Calculated properties

crystal & symmetry & case & functional & remark & highest zone-center phonon frequency [cm⁻¹] \\
\hline
cubic CdPt4Ba & F-43m & biaxially strained by +2% in the (001) plane, cell otherwise fixed & r2SCAN & without LO-TO splitting & 175 \\
orthorhombic AlAg2Ba2 & Immm & - & HSE12s & without LO-TO splitting & 204 \\
cubic PdBaTe & F-43m & - & PET-OMat-S (machine-learned potential) & without LO-TO splitting & 116 \\
FrYSe2 & R-3m & +1.6% uniaxial strain along [11-20], other dimensions held & PBEsol & without LO-TO splitting & 196 \\
BaSrSn & F-43m & - & PBEsol & without LO-TO splitting & 98 \\
hexagonal Ga3Cu2La & P6/mmm & - & HISS & without LO-TO splitting & 245 \\
L21 AlCo2Ta & - & - & EAM (force field) & without LO-TO splitting & 277 \\
monoclinic AlB5P5As & Pm & - & r2SCAN & without LO-TO splitting & 764 \\
hexagonal Ti5Mg & P-6m2 & - & HSE03 & without LO-TO splitting & 282 \\
trigonal Mg2BaN2 & P-3m1 & - & PBEsol & without LO-TO splitting & 477 \\
cubic double perovskite TaScBa2O6 & - & - & PBEsol & without LO-TO splitting & 813 \\
monoclinic As4Se5 & P21/m & P = 1.5 GPa & rVV10 & without LO-TO splitting & 232 \\
orthorhombic InSc2Mg & Pmmm & - & PBEsol & without LO-TO splitting & 253 \\
monoclinic AgKCsSb & P21/m & -1.2% biaxial strain parallel to (001) & r2SCAN & without LO-TO splitting & 192 \\
Ba2CuAuO4 & P4/mmm & -2% biaxial strain in the (100) plane & PBEsol & without LO-TO splitting & 643 \\
tetragonal PbLiSb & P4/nmm & - & PET-OMAD-S+D3(BJ) (machine-learned potential) & without LO-TO splitting & 316 \\
orthorhombic VCdO3 & Cmcm & - & r2SCAN & without LO-TO splitting & 959 \\
orthorhombic TlRb2PO4 & Imm2 & lattice fixed to that of K2TlPO4 & PBEsol & without LO-TO splitting & 1011 \\
hexagonal Ga2C & P63/mmc & - & HSE06 & without LO-TO splitting & 568 \\
trigonal Ca2NH & P-3m1 & - & PBEsol & without LO-TO splitting & 757 \\
tetragonal Ga2CuTa & P4/mmm & - & HSE06 & without LO-TO splitting & 240 \\
tetragonal GaRh2Zr & I4/mmm & - & PBEsol & without LO-TO splitting & 225 \\
CoPt3 & Pm-3m & +2.4% shear strain between [110] and [001] & r2SCAN & without LO-TO splitting & 203 \\
monoclinic Ni2Pt2Mn & C2/m & - & PBEsol & not the ground state; without LO-TO splitting & 247 \\